Computed values

When rhombohedral SrTa2O3(BO3)2 (R32) is calculated with PBEsol, harmonic, the lowest non-acoustic phonon frequency at Γ using the PBEsol functional (negative values denote imaginary modes) is 88 cm^-1, the highest Γ-point phonon frequency without LO-TO splitting (PBEsol) is 1212 cm^-1, the upper edge of the PBEsol phonon spectrum is 1325 cm^-1, the PBEsol mean phonon frequency ⟨ω⟩ is 466 cm^-1, the PBEsol first phonon gap edge ratio (upper/lower, 1 if gapless) is 1.23 and the PBEsol zero-point energy is 86.6 meV per atom.
When rhombohedral KRhO2 (R-3m) is calculated with DFT-r2SCAN, the calculated VBM–CBM gap is 1.78 eV.
When orthorhombic KLiMn2O4 (Cmcm) is calculated with r2SCAN+U+rVV10, the formation energy from the elements is -2.04 eV/atom.
When Li8Fe2Pd9 (P-3m1) is calculated with DFT-r2SCAN (remark: the magnetic order is undecided), the maximum local moment m_max is 3.06 μB, the magnetization is 0.00 T, the magnitude of the spin polarization at the Fermi level is 0.0 % and the E(lowest non-FM order) − E(FM) is -1 meV per magnetic atom.
When rhombohedral NaBaFeIrO6 (R3) is calculated with r2SCAN+U, the maximum local moment m_max is 3.91 μB, the magnetization is 0.00 T and the E(lowest non-FM order) − E(FM) is -61 meV per magnetic atom.
When V2GaC (P63/mmc) is calculated with DFT-r2SCAN, the formation energy from the elements is -0.59 eV/atom.
We ran DFT-r2SCAN on cubic Pb2AlTaO6 (Fm-3m) and found that its magnetic moment is 0.00 Bohr magnetons per atom.
We ran r2SCAN+U on tetragonal LaAc3Fe4O12 (P42/mmc) and found that its volume per atom is 12.6 A^3/atom.
We ran DFT-r2SCAN on orthorhombic Hg3Au2S4 (Pban) and found that its volume per atom is 25.3 A^3/atom.
When monoclinic CoF3 (C2/c) is calculated with DFT-r2SCAN, the maximum local moment m_max is 3.01 μB, the magnetization is 0.00 T and the E(lowest non-FM order) − E(FM) is -155 meV per magnetic atom. Experiment gives CoF3 (rhombohedral VF3 type, R-3c) an ordered moment of 4.4 μB (for Co, neutron diffraction).
When tetragonal Sr4Cr2W2O11 (I4/mmm) is calculated with DFT-r2SCAN, the volume per atom is 12.8 A^3/atom.
We ran DFT-r2SCAN on monoclinic Mg3Cr3V2S8 (C2) and found that its ρ is 3.62 g/cm³, its energy relative to competing phases is 83 meV per atom and its E_coh is 4.25 eV/atom.